| Compound | Case | Functional | Remark | Interaction energy at a separation of 1.5 Å [eV] | Interaction energy at a separation of 1.6 Å [eV] | Interaction energy at a separation of 1.8 Å [eV] | Interaction energy at a separation of 2 Å [eV] | Interaction energy at a separation of 2.2 Å [eV] |
|---|---|---|---|---|---|---|---|---|
| beryllium–tin neutral-atom pair in isolation | lowest state found, referenced to the free atoms | scalar-relativistic ωB97M-V | not checked against measurements | 6.548 | 4.083 | 1.069 | -0.327 | -0.845 |